{"formula": "InAs", "sg": "F-43m", "case": "in shear on (110) along [1-10], other stresses relaxed", "xc": "r2SCAN", "bond distance r_In–As (bond with the largest elongation, shear strain 38.5%) [Å]": 2.688, "bond distance r_In–As (bond with the largest elongation, shear strain 42%) [Å]": 2.693, "bond distance r_In–As (bond with the largest elongation, shear strain 45.5%) [Å]": 2.698, "bond distance r_In–As (bond with the largest elongation, shear strain 49%) [Å]": 2.704, "bond distance r_In–As (bond with the largest elongation, shear strain 52.5%) [Å]": 2.709}